Simulation summary

According to r²SCAN-D4/SMD//B3LYP-D4, the aqueous cleavage of the Si-O bond of SiF3-OSiH3 (a cluster model of SiO2) by NH2OH (by its O) (3 further explicit waters, etchant at 1 mol/L, associative path) (remark: this method missed its lab check) has a G(reactant complex) − G(separated reactants) at 25 °C of 21.3 kJ/mol, an activation free energy from the separated reactants to the first transition state (Si–O bond formation) at 25 °C of 23.5 kJ/mol, a ΔG of the first intermediate (adduct) vs. separated reactants at 25 °C of 12.9 kJ/mol, a G_rel of the 2nd TS (H transfer, 25 °C, reference: reactants at infinite separation) of 15.5 kJ/mol, a relative free energy at 25 °C of the adduct formed as the second intermediate, with the sum of the isolated reactants set to zero of -22.4 kJ/mol and a ΔG‡ for Si-O bond formation via TS3 measured from the separated reactants at 25 °C of -6.0 kJ/mol.

At the RPBE//rev-vdW-DF2 level, CH2/Ru(0001) precovered with tmm at a density of 2.9 nm⁻² (1.02 nm² cell, tmm: trimethylenemethane) (remark: the same calculation in rev-vdW-DF2 missed its lab check on clean surfaces) shows a reaction energy of formation from gaseous CH4 and gaseous H2 of 1.64 eV and a ΔΔE_ads vs. clean surface (positive = weaker binding) of 0.70 eV.

At the PBEsol on HSE06 geometries level, the (Nb_Hf + In_Hf) complex in monoclinic HfO2 (charge +1, spin 1/2, about C1 symmetry, nucleus: O with 2 Hf at 2.14 to 2.23 Å and 1 In at 2.21 Å, with the most spin) shows an isotropic ¹⁷O HFCC of -19.2 MHz, an A_dip(¹⁷O) (A∥ = A_iso + 2A_dip) of -73.2 MHz, an eQV_zz/h at the ¹⁷O nucleus of -6.95 MHz and a N↑ − N↓ in the atom's Voronoi cell of 0.504 electrons.

According to B3LYP-D4/C-PCM with no outer waters, the [Ba(C2H6O7P2)(H2O)7] species in an aqueous medium (tricapped trigonal prismatic, singlet, ligand bound by 2 phosphoryl O, protonated at alcohol O and phosphoryl O ×2; ligand, in any protonation state: 1-hydroxyethane-1,1-diphosphonate) has a shortest Ba–O(phosphoryl) bond length of 2.699 Å, a longest barium–phosphoryl O bond length of 2.821 Å, a distance from Ba to the nearest coordinated water oxygen of 2.844 Å and a largest Ba–O_w bond distance of 2.981 Å.

According to rev-vdW-DF2, the reaction SiH3CH3* → CH3* + SiH3* on Si-terminated IrSi(011) (axes b < a < c) precovered with 7.6 Si per nm² (1.57 nm² cell) (remark: not checked against measurements) has a ΔE_rxn (species adsorbed separately) of -0.86 eV.

According to ωB97M-V/SMD//B3LYP-D4, the first transition state in the aqueous cleavage of the Si-C bond of Si(OH)3-C6H5 (a cluster model of a low-k film, as made or after a plasma) by OH⁻ (3 further explicit waters, etchant at 1 mol/L, associative path; at this point: Si-O forms) has a WBI of the Si–C bond to the leaving group of 0.71, an IAO atomic charge at the Si centre of 1.80 e, a net atomic charge of the leaving C from IAO population analysis of -0.43 e and a Wiberg index of the developing Si···O bond of 0.22.

At the ωB97X-D3(BJ) level, the gas-phase oxidative addition Rh(hfac)(CO) + HCl → RhH(hfac)Cl(CO) (hfac: hexafluoroacetylacetonate) shows a ΔS of reaction at 1 bar and 298 K of -144.1 J/(mol K) and a reaction zero-point energy change ΔE_ZPE of 9.3 kJ/mol.

At the DD-PBE0 on HSE06 geometries level, Co on La's site in hexagonal La2O3 [P-3m1] (charge -1, spin 3/2, about C3v symmetry, nucleus: O with 1 Co at 2.00 Å and 3 La at 2.43 to 2.49 Å, 2.0 Å from the atom with the most spin, mean of 3 alike) shows an isotropic ¹⁷O HFCC of -8.27 MHz, an A_dip(¹⁷O) (A∥ = A_iso + 2A_dip) of 1.76 MHz, an eQV_zz/h at the ¹⁷O nucleus of -2.18 MHz and a N↑ − N↓ in the atom's Voronoi cell of 0.063 electrons.

At the r2SCAN level, an N vacancy near the interface of SiO2 on Si3N4 (model 2) (4.9 Å into the amorphous Si3N4 from interface 2, at a site bonded to 3 Si) (remark: one site in one model; the same calculation in HSE06 missed its lab check) shows a Fermi level above the amorphous Si3N4 VBM at which charge states +1 and -1 have equal formation energy of 1.71 eV.

According to rev-vdW-DF2, Ti_Co at the CoSi2(111) (Si-terminated)/bilayer-graphene coincidence interface (one solute atom per 1.10 nm², matched at 3:7 surface cells, rotated by 10.9°, graphene strained by 0.1% and 0.1%) (remark: not checked against measurements; an idealized interface, with no sites tried inside the graphene; a lower, rearranged form isn't counted) has a segregation energy from its most stable form, off the lattice sites beside an empty Co site, in bulk CoSi2 (negative if bound) (most stable site) of -0.09 eV.

According to r²SCAN+rVV10, a free-standing Hf0.5Zr0.5O2 slab (parent phase: monoclinic P21/c, orientation: (001), cation layers: 6) (Hf and Zr in alternate planes, 2×1 cell, bare, doped with 1 La for Hf and 1 interstitial H per 53 Å² cell, dopants in the second cation layer at the face with the lower vacuum level before doping) (remark: not checked against measurements; includes a move of the H to the surface) has an average effective coordination number (ECN) of lanthanum atoms of 6.9, an avg. bond length (La) of 2.416 Å, an average Bader charge on the lanthanum atoms of 2.17 e, a shortest lanthanum–hydrogen distance of 5.50 Å and a mean change in the vectors of bonds distant from the dopant sites of 0.02 Å.

According to optB86b-vdW, a bilayer of GaSe-type Ga2SSe (Se-Ga-Ga-S from the bottom) on GaSe midway between AbbA BccB and AbbA CaaC stacking (sites lettered from the bottom, anions in capitals, strained to a common lattice) (remark: not checked against measurements) has a potential step (top vacuum minus bottom vacuum) of -264.3 mV.

At the r²SCAN ΔSCF level, the point defect Sr_Ga in GaN (charge -1, atom: N with 3 Ga at 1.88 Å and 1 Sr at 2.33 Å, 2.3 Å from the defect) (remark: such values missed their lab check) shows a N 1s BE shift vs. pristine crystal of -1.43 eV, a N 1s initial-state CLS vs. defect-free bulk of -1.55 eV and a final-state contribution to the N 1s core-level shift relative to the perfect crystal of 0.12 eV.

According to r²SCAN+rVV10 on rev-vdW-DF2 geometries, an ordered monolayer of the phosphonic acid C4H11O3P (R-PO(OH)2 → RPO3* + H2, R = butyl) on (111) face of bare aluminum (3.63 molecules per nm², 1 per cell) (remark: not checked against measurements; a thicker slab binds a little more weakly) has a ΔE_rxn per molecule (vs uncoated surface + gas, negative if favourable) of -3.58 eV.

According to r²SCAN+rVV10, the band of the scissor of SiH2 bonded to two Si (mixed with the antisymmetric deformation of SiH3 bonded to Si; one mode per cell) at the reacting site after the step Si2H6(g) → Si2H5* + H* (at the two atoms of one dimer (bare Si and bare Si)) on adsorbate-free Si0.5Ge0.5(001)-2×1 (2.5 nm² cell) (remark: the product may have lower forms) has a contrib. of named motion to band of 78 %.

At the r²SCAN+rVV10 on rev-vdW-DF2 geometries level, an ordered monolayer of the thiol C6H6S (R-SH → RS* + H*, R = phenyl, H* on a surface anion) on bare β-Ga2O3(010) (remark: this kind of calculation missed its lab check) shows a packing density with the lowest energy per molecule among 1.46, 2.91 and 4.37 of 1.46 molecules/nm².